{"compound": "La3YO6", "space_group": "#206", "system": "T = 300 K", "method": "r2SCAN", "third-order force as a percentage of the second-order force for classical thermal displacements": 15, "four-phonon scattering as a percentage of all scattering of heat-carrying phonons": 3, "percentage of κ_lat carried by phonon coherences": 10}
{"compound": "Ba3NbAs3O", "space_group": "#62", "method": "r2SCAN+rVV10", "dNN(Nb–O) [Å]": 1.87, "dNN(Nb–As) [Å]": 2.46, "dNN(Ba–O) [Å]": 2.64}